Computed values

DD-r2SCAN predicts that B$_{C}$-O$_{C}$ in 4H-carborundum (ground-state structure at each charge state q) (remark: not checked against measurements) has a transition level above valence band (+1/0) of 2.52 eV, a pressure coefficient of the transition level's height above the valence band (+1/0) of 17 meV/GPa and a pressure coefficient of the transition level's depth below the conduction band (+1/0) of -14 meV/GPa. LAK + Landauer transport predicts that the fluorite CoSi$_2$ Σ11 (113)[1$\bar{1}$0] symmetric tilt boundary with Ti replacing Si (boundary loaded with 1.07 solute atoms per nm²) (remark: the same calculation in r2SCAN missed its lab check on pure metals' clean boundaries; may not be converged) has a specific resistance added to the clean boundary's of 0.29 fΩ m², a specific resistance of 2.35 fΩ m², a mean electron reflection probability of 65.1 % and a Landauer conductance per area of 0.2770 ×10¹⁵ S/m².